K3Na(NO3)2 (P-3m1); r2SCAN; conduction-band density-of-states effective mass: 7.1 m0; effective conduction band density of states (300 K): 4.8e+20 per cm³; separation between the lowest conduction band and the next one of the same spin: 1.55 eV; hole mass: 13 m0; hole DOS effective mass: 15 m0; effective density of states in the valence band at 300 K: 1.5e+21 per cm³
Cs2LiIrH6 (P-3m1); r2SCAN; conduction-band density-of-states effective mass: 1.7 m0; effective conduction band density of states (300 K): 5.6e+19 per cm³; splitting between the lowest and second-lowest conduction bands: 0.95 eV; hole mass: 18 m0; hole DOS effective mass: 22 m0; effective density of states in the valence band at 300 K: 2.6e+21 per cm³
C18H16S2 (P-1); r2SCAN+rVV10; conduction-band density-of-states effective mass: 5.6 m0; effective conduction band density of states (300 K): 3.3e+20 per cm³; splitting between the lowest and second-lowest conduction bands: 0.12 eV; hole mass: 11 m0; hole DOS effective mass: 8.1 m0; effective density of states in the valence band at 300 K: 5.8e+20 per cm³
triclinic K2U3WO12 (No. 2); r2SCAN+U; conduction-band density-of-states effective mass: 32 m0; effective conduction band density of states (300 K): 4.5e+21 per cm³; separation between the lowest conduction band and the next one of the same spin: 0.13 eV; absolute energy difference between the majority- and minority-spin conduction band edges: 0.00 eV; hole DOS effective mass: 25 m0; effective density of states in the valence band at 300 K: 3e+21 per cm³
monoclinic Pb2RhF7 (No. 14); r2SCAN; conduction-band density-of-states effective mass: 3.4 m0; effective conduction band density of states (300 K): 1.6e+20 per cm³; splitting between the lowest and second-lowest conduction bands: 0.00 eV; hole mass: 7.3 m0; hole DOS effective mass: 5.6 m0; effective density of states in the valence band at 300 K: 3.3e+20 per cm³
rhombohedral Li4SrSb2 (No. 166); r2SCAN; conduction-band density-of-states effective mass: 1.2 m0; effective conduction band density of states (300 K): 3.4e+19 per cm³; splitting between the lowest and second-lowest conduction bands: 0.88 eV; hole mass: 0.44 m0; hole DOS effective mass: 0.96 m0; effective density of states in the valence band at 300 K: 2.3e+19 per cm³
trigonal RbSrPuBr6 (No. 163); r2SCAN+rVV10; conduction-band density-of-states effective mass: 15 m0; effective conduction band density of states (300 K): 1.5e+21 per cm³; separation between the lowest conduction band and the next one of the same spin: 0.00 eV; absolute energy difference between the majority- and minority-spin conduction band edges: 1.68 eV; hole DOS effective mass: 22 m0; effective density of states in the valence band at 300 K: 2.6e+21 per cm³
C10H6O2N2F6 (P-1); r2SCAN+rVV10; conduction-band density-of-states effective mass: 3.9 m0; effective conduction band density of states (300 K): 1.9e+20 per cm³; splitting between the lowest and second-lowest conduction bands: 0.67 eV; hole mass: 6.0 m0; hole DOS effective mass: 6.0 m0; effective density of states in the valence band at 300 K: 3.6e+20 per cm³